With r2SCAN with HSE06 band edges, we obtain for interstitial Cu in zinc-blende AlP (space group F-43m) (remark: a lower state may be missing) a highest stable charge state of 1 e and a q_min (lowest stable charge state) of 0.00 e. Calculations on the point defect Zn_i in Al7 In1 N8 (space group Cm) (an ordered alloy) with DD-RSH-CAM (remark: a further charge may be stable; a lower state may be missing; this method missed its lab check) yield a highest stable charge state of 2 e and a q_min (lowest stable charge state) of 0.00 e. Calculations on the point defect Ru_B in hexagonal boron nitride with r2SCAN+rVV10 with HSE06 band edges (remark: a charge may not be stable) yield a highest stable charge state of 2 e and a q_min (lowest stable charge state) of -3 e. Calculations on the point defect Li_i in monoclinic gallium sesquioxide with DD-RSH-CAM (remark: a lower state may be missing; this method missed its lab check) yield a highest stable charge state of 1 e and a q_min (lowest stable charge state) of 0.00 e. With HSE, we obtain for the point defect Si_Te in α-diarsenic tritelluride (on the 4i site with 3 As neighbours at a mean 2.82 Å) (remark: a further charge may be stable; a lower state may be missing; this method missed its lab check) a highest stable charge state of 0.00 e and a q_min (lowest stable charge state) of -2 e. With r2SCAN with HSE06 band edges, we obtain for Si on Pb's site in tetragonal PbTiO3 (space group P4mm) a highest stable charge state of 2 e. With DD-RSH-CAM, we obtain for the point defect As_F in fluorite calcium difluoride (remark: a lower state may be missing; the carriers may be the host's own; a charge may not be stable; a further charge may be stable) a highest stable charge state of 6 e. Calculations on the point defect Mn_i in diamond-cubic germanium with HSE (remark: a lower state may be missing; a further charge may be stable; this method missed its lab check) yield a highest stable charge state of 2 e and a q_min (lowest stable charge state) of 0.00 e. Calculations on the point defect C_Al in zinc-blende aluminium arsenide (space group F-43m) with DD-RSH-CAM (remark: this method missed its lab check) yield a highest stable charge state of 1 e and a q_min (lowest stable charge state) of -1 e. Calculations on the point defect Ag_In in ZB indium monoarsenide with r2SCAN+rVV10 with HSE06 band edges (remark: a further charge may be stable; this method missed its lab check) yield a highest stable charge state of 0.00 e and a q_min (lowest stable charge state) of -1 e. Calculations on Sb on Mo's site in 2H-MoSe2 (space group P63/mmc) with HSE (remark: this method missed its lab check) yield a highest stable charge state of 0.00 e. With dielectric-dependent range-separated hybrid r2SCAN, we obtain for interstitial vanadium inside the layer in free-standing monolayer 2H-WSe2 a most positive stable charge state of 1 e and a q_min (stable charge states) of -1 e. With HSE, we obtain for the point defect As_Te in trigonal tellurium (remark: this method missed its lab check) a highest stable charge state of 0.00 e and a q_min (lowest stable charge state) of -1 e. With HSE, we obtain for O on Sb's site in zinc-blende InSb (space group F-43m) (remark: a further charge may be stable; this method missed its lab check) a highest stable charge state of 1 e and a q_min (lowest stable charge state) of 0.00 e. Calculations on the point defect O_i in 4H-carborundum (space group P63mc) with DD-RSH-CAM (remark: a further charge may be stable; a lower state may be missing; this method missed its lab check) yield a highest stable charge state of 0.00 e and a q_min (lowest stable charge state) of -2 e. With HSE, we obtain for the point defect Er_Si in zinc-blende GeSi (space group F-43m) (remark: not checked against measurements) a highest stable charge state of 1 e and a q_min (lowest stable charge state) of -1 e. With r2SCAN with HSE06 band edges, we obtain for the point defect H_As in zinc-blende gallium monoarsenide (remark: a further charge may be stable) a highest stable charge state of 2 e and a q_min (lowest stable charge state) of -2 e. Calculations on the point defect Fe_Si in beta-trisilicon tetranitride with HSE (remark: this method missed its lab check) yield a highest stable charge state of 0.00 e and a q_min (lowest stable charge state) of -2 e. Calculations on the point defect Sn_Se in cristobalite-like germanium(IV) selenide (space group I-42d) with r2SCAN+rVV10 with HSE06 band edges (remark: a further charge may be stable) yield a highest stable charge state of 2 e and a q_min (lowest stable charge state) of -2 e. Calculations on interstitial P in monoclinic ZrO2 (space group P21/c) with HSE (remark: a lower state may be missing; this method missed its lab check) yield a highest stable charge state of 5 e and a q_min (lowest stable charge state) of -3 e. Calculations on the point defect B_i in Al7 N8 Sc1 (space group Cm) (an ordered alloy) with r2SCAN with HSE06 band edges (remark: a lower state may be missing; a further charge may be stable) yield a highest stable charge state of 3 e. Calculations on the point defect W_i in zinc-blende indium monophosphide with HSE (remark: a lower state may be missing; a charge may not be stable; a further charge may be stable; this method missed its lab check) yield a highest stable charge state of 4 e. With r2SCAN with HSE06 band edges, we obtain for the point defect N_O in ferroelectric lithium metatantalate (remark: a further charge may be stable; this method missed its lab check) a highest stable charge state of 5 e and a q_min (lowest stable charge state) of -1 e. Calculations on the point defect C_i in tritantalum pentanitride (space group Cmcm) with HSE (remark: a lower state may be missing; this method missed its lab check) yield a highest stable charge state of 4 e and a q_min (lowest stable charge state) of -2 e. Calculations on the point defect As_O in B-ditantalum pentoxide (on the 8f site with 2 Ta neighbours at a mean 1.92 Å) with r2SCAN with HSE06 band edges (remark: a further charge may be stable; this method missed its lab check) yield a highest stable charge state of 5 e and a q_min (lowest stable charge state) of -1 e. Calculations on the point defect Y_Al in Al7 B1 N8 (space group Cm) (an ordered alloy, on the 4b site with 4 N neighbours at a mean 1.90 Å) with DD-RSH-CAM (remark: a further charge may be stable) yield a highest stable charge state of 3 e. With r2SCAN with HSE06 band edges, we obtain for P on Ge's site in GeSi3 (space group P-4m2) (an ordered alloy) (remark: a further charge may be stable; this method missed its lab check) a highest stable charge state of 1 e and a q_min (lowest stable charge state) of 0.00 e. Calculations on the point defect C_O in ferroelectric lithium metaniobate (space group R3c) with DD-RSH-CAM (remark: a further charge may be stable) yield a highest stable charge state of 4 e and a q_min (lowest stable charge state) of -2 e. Calculations on interstitial Ag in hexagonal La2O3 (space group P-3m1) with r2SCAN with HSE06 band edges (remark: a further charge may be stable; a lower state may be missing) yield a highest stable charge state of 3 e and a q_min (lowest stable charge state) of -1 e. With DD-RSH-CAM, we obtain for the point defect La_Ga in cubic gallium(III) antimonide (remark: a charge may not be stable) a highest stable charge state of 2 e and a q_min (lowest stable charge state) of 0.00 e. Calculations on the point defect La_Mo in molybdenite (moly disulfide) (space group P63/mmc) with r2SCAN+rVV10 with HSE06 band edges (remark: this method missed its lab check) yield a highest stable charge state of 0.00 e. With DD-RSH-CAM, we obtain for Y on Sb's site in orthorhombic Sb2Se3 (space group Pnma) (on the 4c site with 6 Se neighbours at a mean 2.95 Å) (remark: a charge may not be stable) a highest stable charge state of 2 e.